Simulation summary

Calculations on LiSmS2 (space group R-3m) (carriers: both) with a thermal average over PBEsol's bands (fitted to HSE06's) yield a HSE06 conductivity effective mass of electrons of 0.446 mₑ and a hole transport effective mass m*σ from HSE06 bands of 0.888 mₑ.

With a thermal average over PBEsol's bands (fitted to HSE06's), we obtain for NaLi2Sb (sodium lithium antimonide) (space group Fm-3m, no. 225) (carriers: electrons) a HSE06 conductivity effective mass of electrons of 0.275 mₑ.

With a thermal average over PBEsol's bands (fitted to HSE06's, with spin-orbit coupling), we obtain for NaLiTe (space group P4/nmm) (carriers: electrons) a HSE06 conductivity effective mass of electrons of 0.464 mₑ.

With a thermal average over PBEsol's bands (fitted to HSE06's), we obtain for BeHN (space group P4/nmm, no. 129) (carriers: electrons) a HSE06 conductivity effective mass of electrons of 0.533 mₑ.

With a thermal average over PBEsol's bands (fitted to HSE06's), we obtain for NaNbSe2 (sodium niobium selenide) (space group P6_3/mmc, no. 194) (carriers: electrons) a HSE06 conductivity effective mass of electrons of 0.577 mₑ.